Calculated properties

With DFT-r2SCAN, we obtain for O4 P1 Tl3 [P63] a formation energy per atom of -1.68 eV per atom.
With DFT-r2SCAN, we obtain for As26 Ga27 Si1 [F-43m] a formation energy per atom of -0.42 eV per atom.
With DFT-r2SCAN, we obtain for Ca2 Cd1 Ir2 [Immm] a formation energy per atom of -0.41 eV per atom.
With DFT-r2SCAN, we obtain for In2 Li1 Pt1 [Fm-3m] a formation energy per atom of -0.59 eV per atom.
Calculations on Ga1 Ge1 H1 Sr1 [P3m1] with r2SCAN+rVV10 yield a formation energy per atom of -0.61 eV per atom.
Calculations on Ga2 Mg2 Y1 [P4/mmm] with DFT-r2SCAN yield a formation energy per atom of -0.42 eV per atom.
Calculations on ordered Na0.875Li0.125LuS2 [R-3m] with DFT-HSE06 yield a formation energy per atom of -2.01 eV per atom.
Calculations on ThCr2Si2-type SrCo2Si2 with DFT-PBEsol yield a formation energy per atom of -0.58 eV per atom.
Calculations on Ag1 Mg26 O27 [I4/mmm] with DFT-r2SCAN yield a formation energy per atom of -2.87 eV per atom.
Calculations on Sr2AuO2Br [R-3m] with r2SCAN+rVV10 yield a formation energy per atom of -2.23 eV per atom.
Calculations on Cl1 Cu1 O2 Sr2 [R-3m] with r2SCAN+rVV10 yield a formation energy per atom of -2.42 eV per atom.
Calculations on Ce2 Sb1 Te1 [P4/mmm] with r2SCAN+rVV10 yield a formation energy per atom of -1.56 eV per atom.